Formula & Space group & Method & Electrons per atom (filled shells, Pt 5d) & Band centre from the Fermi level (filled shells, Pt 5d) [eV] & Electrons per atom (filled shells, Al 3p) & Band centre from the Fermi level (filled shells, Al 3p) [eV] \\
\hline
MgPtAl3 & P21/m & r2SCAN & 9.1 & -4.65 & 2.4 & -3.84 \\